Formula & Symmetry & Method & Result \\
\hline
Al$_2$Ga$_4$Zn & P2$_1$/m, No. 11 & r²SCAN & worst-axis resistivity scaling figure of merit ρ$_0$ × λ 15.7 ×10⁻¹⁶ Ω m² \\
PtSrAsO$_6$ & P312, No. 149 & r²SCAN & worst-axis resistivity scaling figure of merit ρ$_0$ × λ 192 ×10⁻¹⁶ Ω m²; transport spin polarization -100 % \\
CaZnGe & Pnma & r²SCAN & worst-axis resistivity scaling figure of merit ρ$_0$ × λ 110 ×10⁻¹⁶ Ω m² \\
W$_2$Ta$_4$Ti$_5$ & P$\bar{1}$, No. 2 & r²SCAN & worst-axis resistivity scaling figure of merit ρ$_0$ × λ 16.6 ×10⁻¹⁶ Ω m² \\